Calculated properties

r²SCAN+rVV10 predicts that Pca2₁ ZrO₂ (-2% biaxial strain relative to the polar phase's (011) plane, lowest-energy orientation for this phase) has a mean Bader charge on Zr atoms of 2.69 e and a mean Bader charge on O atoms of -1.34 e.